| Compound | Symmetry | System | Method | Remark | Paramagnetic-state electron thermal conductivity at 600 K from dynamical mean-field theory [W m⁻¹ K⁻¹] |
|---|---|---|---|---|---|
| cubic Mg3Ni2Zn | Fd-3m, no. 227 | - | r2SCAN+DMFT at 600 K with a fixed double counting | with mostly assumed scattering | 52.5 |
| orthorhombic TaFeB3 | Cmcm, no. 63 | - | r2SCAN+DMFT at 600 K with a fixed double counting | with mostly assumed scattering | 20.2 |
| rhombohedral V3Mn3Si2 | R3m, no. 160 | double counting: fixed, bands: r2scan, kelvin: 600 | r2SCAN+DMFT at 600 K with a fixed double counting | with mostly assumed scattering | 10.4 |
| tetragonal GdCo2Ge2 | I4/mmm, no. 139 | - | r2SCAN+DMFT at 600 K with a fixed double counting | with mostly assumed scattering | 29.5 |
| Ti4MoCo3 | P4/mmm | - | r2SCAN+DMFT at 600 K with a fixed double counting | with mostly assumed scattering | 30.1 |
| LiPd7 | Fm-3m | - | r2SCAN+DMFT at 600 K with a fixed double counting | with mostly assumed scattering | 79.8 |
| orthorhombic TiCo5 | Cmmm, no. 65 | - | r2SCAN+DMFT at 600 K with a fixed double counting | with mostly assumed scattering | 28.6 |
| VCo4Be3 | P4/mmm | - | r2SCAN+DMFT at 600 K with a fixed double counting | with mostly assumed scattering | 28.9 |
| orthorhombic Nd2CoN3 | Immm, no. 71 | j: 0.2, double counting: fixed, bands: r2scan, kelvin: 600 | r2SCAN+DMFT at 600 K with J = 0.2 eV and a fixed double counting | with mostly assumed scattering | 13.4 |
| hexagonal Nb2Mn3Ni | P63/mmc, no. 194 | - | r2SCAN+DMFT at 600 K with a fixed double counting | with mostly assumed scattering | 18.4 |
| tetragonal CrTi4N5 | I4/m, no. 87 | double counting: following, bands: r2scan, kelvin: 600 | r2SCAN+DMFT at 600 K | with mostly assumed scattering | 21.3 |
| Sr5Ti5O13 | P-1 | - | r2SCAN+DMFT at 600 K | with mostly assumed scattering | 3.0 |